Computed values

[r2SCAN+rVV10 with HSE06 band edges] monolayer PtSe2 on Ga(010) (remark: this method failed a lab check: a barrier's change between two contacts, against spectra): electron barrier = 0.881 eV, hole barrier = 0.861 eV
[r2SCAN+rVV10 with HSE06 band edges] Ba3W2O9(01-12) [R-3c] with an arsenic triselenide (010) [P2_1/c] overlayer: valence offset (film less substrate) = 1.36 eV, conduction offset (film less substrate) = -1.60 eV
[a dielectric-dependent hybrid+SOC] KxNa1−xNbO3 (x = 0.5)/strontium zirconate heterojunction on a (001) BaTiO3 substrate: hole barrier from the first layer into the second = 0.525 eV, computed first layer's gap = 2.956 eV, computed second layer's gap = 5.901 eV
[r2SCAN+rVV10] zinc tin arsenide (110) [I-42d] with a cadmium germanium arsenide (110) [I-42d] overlayer (remark: not checked against measurements): valence offset (film less substrate) = -0.06 eV, conduction offset (film less substrate) = -0.22 eV
[r2SCAN+rVV10 with HSE06 band edges] monolayer GaS on Zn(0001) (remark: this method failed a lab check: a barrier's change between two contacts, against spectra): electron barrier = 0.653 eV, hole barrier = 2.621 eV
[r2SCAN+rVV10] ThGe(100) [Fm-3m] on a silver indium selenide (110) [I-42d] substrate: shortest distance across = 2.51 Å, interface dipole = -0.94 eV
[r2SCAN with HSE06 band edges] MgIn/c-BN(110) Schottky junction (remark: this method failed its lab check): electron barrier = 2.19 eV, hole barrier = 3.59 eV
[r2SCAN+rVV10 with HSE06 band edges] Pmmm KAuO2(011) on Pnma BiF3(010): valence offset (film less substrate) = 1.95 eV
[r2SCAN+rVV10] MoSeTe on Mo0.5W0.5S2: binding energy = 17.64 meV/Å², spacing = 3.666 Å, interface dipole = -0.097 eV
[r2SCAN+rVV10] CdZnTe2(100) [P-4m2] [zincblende (110)] on a TmNiSb(110) [F-43m] substrate: work of separation = 1.62 J/m², shortest distance across = 2.65 Å, interface dipole = 0.22 eV
[r2SCAN+rVV10] barium zirconate (100) [Pm-3m] on a molybdenum ditelluride (0001) [P6_3/mmc] substrate: work of separation = 0.51 J/m², shortest distance across = 3.21 Å, interface dipole = -0.04 eV
[r2SCAN with HSE06 band edges] PdZn on α-Ga2O3(11-20) (remark: this method failed its lab check): electron barrier = 1.55 eV, hole barrier = 3.08 eV
[r2SCAN+rVV10] cobalt(111) [Fm-3m] on a gallium(001) [Cmce] substrate: work of separation = 2.97 J/m², shortest distance across = 2.45 Å, contact potential = 0.85 eV
[r2SCAN+rVV10 with HSE06 band edges] rubidium hexachloroplumbate (110) [Fm-3m] with a scandium tantalate (110) [P2/c] overlayer: valence offset (film less substrate) = 0.37 eV, conduction offset (film less substrate) = 3.88 eV
[r²SCAN] crystalline TiZrN2/amorphous alumina gate stack, with 4.5 interfacial O atoms per nm² (remark: a learned potential made the glass; this method failed its lab check): effective work function = 5.110 eV
[r2SCAN with HSE06 band edges] MgAu/6H-SiC(0001) Schottky junction (remark: this method failed its lab check): electron barrier = 1.11 eV, hole barrier = 1.80 eV
[r²SCAN] crystalline Mo3TiN4/amorphous alumina gate stack, with 7 interfacial O atoms per nm² (remark: a learned potential made the glass): work function of the parted electrode = 5.934 eV
[r2SCAN+rVV10] I4/mcm TlInSe2(100) on P63/mmc MnTe(10-10): work of separation = 0.21 J/m², shortest distance across = 2.59 Å, interface dipole = -0.20 eV
[HSE06+SOC] zinc selenide/Zn0.3125Cd0.25Mg0.4375S heterojunction on a (110) GaAs substrate: electron barrier from the first layer into the second = 0.004 eV, hole barrier from the first layer into the second = 0.988 eV, computed first layer's gap = 2.318 eV, computed second layer's gap = 3.310 eV
[r²SCAN] Zr2Cu on GaN(000-1): interface energy = -0.97 J/m²
[HSE06+SOC] MgS1−xSex (x = 0.0625)/Si1−xGex (x = 0.90625) heterojunction on a (110) GaAs substrate (remark: this method failed a lab check: barrier for electrons): electron barrier from the first layer into the second = -0.440 eV
[r²SCAN] Sr5Si3 on β-Ga2O3(100): interface energy = -2.34 J/m²
[r2SCAN+rVV10 with HSE06 band edges] neodymium oxide (01-11) [P-3m1] with a hafnium oxide (001) [P4_2/nmc] overlayer (remark: 4f levels left out): valence offset (film less substrate) = -1.02 eV, conduction offset (film less substrate) = 0.02 eV
[r2SCAN with hybrid band edges] amorphous Ca0.7Zr0.3O1.3–4H-SiC interface (remark: a learned potential made the glass; this method failed a lab check: barrier for electrons): electron barrier = -0.135 eV